We ran HSE06-D3(BJ)//r2SCAN+rVV10 on the reaction O-H* + MoOCl4 → O-MoCl4(OH)* on a-SiO2 with an OH site density of 4.1 sites/nm² (A = 1.45 nm² per cell) (remark: r2SCAN+rVV10 missed its lab check on barriers; one patch of a glass that a learned potential made; the slab has a lower form) and found that its activation barrier (from the adsorbed state) is 0.99 eV and its transition-state energy (relative to the separated reactants) is 0.01 eV. We ran DFT (r2SCAN) on a Zn atom (bonded to 4 O; 3.89 Å from the defect) at an O vacancy holding one H (charge +1; as H on metal; the missing O was bonded to 2 In, 1 Ga and 1 Zn; nearest metals Ga at 2.0 Å, In at 2.3 Å, Zn at 2.3 Å, In at 2.4 Å and Zn at 3.3 Å) in InGaZnO4 in the amorphous state (remark: such values missed their lab check; a learned potential made the glass; the sign means little, as η is near 1) and found that its quadrupole coupling C_Q of ⁶⁷Zn is -21.9 MHz and its field-gradient asymmetry η is 0.90.